{"formula": "hexagonal GaN", "case": "gallium-on-nitrogen antisite defect, charge +2, spin 1, about C3v symmetry, nucleus: Ga with 4 N at 1.92 to 1.95 Å, 5.01 Å from the atom with the most spin, mean of 6 alike", "xc": "DD-PBE0 on HSE06 geometries", "remark": "the isotropic part lacks core polarization", "gallium-69 contact hyperfine constant [MHz]": 14.7, "b(⁶⁹Ga) (axial hf term, A∥ = a + 2b) [MHz]": 1.89}
{"formula": "InGaZnO4", "sg": "P2/m", "case": "hafnium-oxygen pair (Hf_In–O_i), Ga and Zn ordered in rows, charge +2, spin 1/2, on the In site with 6 O at a mean 2.19 Å, about Cs symmetry, nucleus: Ga with 5 O at 1.86 to 2.22 Å, 2.22 Å from the atom with the most spin", "xc": "DD-PBE0 on HSE06 geometries", "remark": "the isotropic part lacks core polarization", "gallium-69 contact hyperfine constant [MHz]": 1.23, "b(⁶⁹Ga) (axial hf term, A∥ = a + 2b) [MHz]": 0.49}
{"formula": "monoclinic Ga2O3", "case": "gallium vacancy defect, charge -1, spin 1, on the Ga site with 4 O at a mean 1.84 Å, about C2h symmetry, nucleus: Ga with 6 O at 1.93 to 2.10 Å, 3.47 Å from the atom with the most spin, mean of 2 alike", "xc": "PBEsol on HSE06 geometries", "remark": "the isotropic part lacks core polarization", "gallium-69 contact hyperfine constant [MHz]": -2.84, "b(⁶⁹Ga) (axial hf term, A∥ = a + 2b) [MHz]": 0.17}
{"formula": "ZB GaAs", "case": "gallium-on-arsenic antisite defect, charge -1, spin 1/2, about C3v symmetry, nucleus: Ga with 1 Ga at 2.39 Å and 3 As at 2.46 to 2.50 Å, 2.39 Å from the atom with the most spin, mean of 3 alike", "xc": "PBEsol on HSE06 geometries", "remark": "rough, as it's sensitive to the k-mesh; the isotropic part lacks core polarization", "gallium-69 contact hyperfine constant [MHz]": 24.4, "b(⁶⁹Ga) (axial hf term, A∥ = a + 2b) [MHz]": 5.17}